* amorphous MoO3 with 4.1 × 10¹⁴ OH/cm² (model of Mo native oxide), reaction O-H* + MoCl5 → O-MoCl4* + HCl at a full inhibitor layer of acetic acid (bound by AcOH + OH* → C2H3O2* + H2O; 4.1 per nm²), less one molecule per cell,, 1.46 nm² cell: rev-vdW-DF2//r2SCAN+rVV10 (remark: not checked against measurements; a structure isn't fully relaxed; one patch of a glass that a learned potential made; the reference layer relaxed to a lower form) reaction energy between isolated reactants and isolated products 0.11 eV
* bare Ru(0001), TiBr4 adsorbed on a full inhibitor layer of (dimethylamino)trimethylsilane (bound by SiMe3(NMe2) → SiC5H14N* + ½ H2; 1.9 per nm²), 1.57 nm² cell, gas at 10 Pa: transition-state theory on optB88-vdW//r2SCAN+rVV10 (remark: not checked against measurements; it binds more strongly between the inhibitors; the adsorbed precursor is ionized, so this holds only at about one per cell; with estimated vibrations) log₁₀ of the equilibrium fractional surface coverage of the undissociated molecule at 400 °C, reactions excluded -7.2
* pristine TiN(100), bis(ethylcyclopentadienyl)ruthenium adsorbed on a full inhibitor layer of ethanethiol (bound by EtSH → C2H5S* + ½ H2; 5.0 per nm²), less one molecule per cell,, 1.78 nm² cell: r2SCAN+rVV10 shortest distance from the molecule's H to the surface's Ti 2.51 angstrom, z(Ru, precursor) − z(top heavy atom, undisturbed layer) 1.8 angstrom, net Bader charge of the adsorbed molecule -0.04 e
* Si0.5Ge0.5(100)-(2×1) surface with one H per dimer atom versus an amorphous SiO2 surface with 4.1 OH per nm², initial uptake of SiH3Cl with no inhibitor, precursor at 10 Pa: transition-state theory on r2SCAN+rVV10 (no better than guessing on published processes) (remark: this method missed its lab check on sticking probabilities; first steps on ideal surfaces, not a film's selectivity; one patch of a glass that a learned potential made; the slab has a lower form; this approach missed its lab check on selectivity) lg(uptake rate on H-terminated SiGe / uptake rate on SiO2) at 400 °C -5.9, lg(uptake rate on H-terminated SiGe / uptake rate on SiO2) at 500 °C -4.9, lg(uptake rate on H-terminated SiGe / uptake rate on SiO2) at 600 °C -4.2
* a-WO3 with 4.1 OH/nm² (W native oxide model), H2 adsorbed on a full inhibitor layer of ethanol (bound by EtOH + OH* → C2H5O* + H2O; 3.4 per nm²), 1.46 nm² cell: optB88-vdW//r2SCAN+rVV10 (remark: r2SCAN+rVV10 missed its lab check on layers' densities and losses; one patch of a glass that a learned potential made) molecular E_ads, negative for exothermic adsorption -0.14 eV
* amorphous Al2O3 with 7.2 OH per nm², reaction O-H* + SiPh(OMe)3 → O-SiPh(OMe)2* + MeOH (SiPh(OMe)3 = trimethoxy(phenyl)silane), 2.22 nm² cell: rev-vdW-DF2//r2SCAN+rVV10 (remark: r2SCAN+rVV10 missed its lab check on barriers; a higher saddle may lie on the way; an unconfirmed saddle; one patch of a glass that a learned potential made; the saddle may be that of another motion; the slab has a lower form) transition-state energy relative to the adsorbed state 1.14 eV, ETS − E(separated reactants) -0.34 eV
* a-HfO2 with a surface OH coverage of 6.7 per nm², reaction O-[C3H9Si]* + ZrCp(NMe2)3 → O-Zr(C5H5)(NMe2)2* + [C3H9Si]NMe2 (ZrCp(NMe2)3 = (cyclopentadienyl)tris(dimethylamido)zirconium) at a full inhibitor layer of (dimethylamino)trimethylsilane (bound by SiMe3(NMe2) + H* → SiC3H9* + C2H7N; 2.5 per nm²), less one molecule per cell,, 1.19 nm² cell: ωB97M-V//r2SCAN+rVV10 (remark: not checked against measurements; from a constrained structure, not a true saddle; one patch of a glass that a learned potential made) ETS − E(separated reactants) 0.46 eV, transition-state energy relative to the adsorbed state 1.75 eV
* methyl-functionalized amorphous SiO2 (model of SiOCH) with 2.8 Si-CH3/nm² and 1.4 OH/nm², reaction O-H* + Si(nBu)(OH)3 → O-Si(nBu)(OH)2* + H2O (Si(nBu)(OH)3 = butyltrihydroxysilane), 1.45 nm² cell: ωB97M-V//r2SCAN+rVV10 with a CCSD(T) cluster correction (remark: r2SCAN+rVV10 missed its lab check on barriers; one patch of a glass that a learned potential made; the slab may have a lower form) ETS − E(separated reactants) 0.32 eV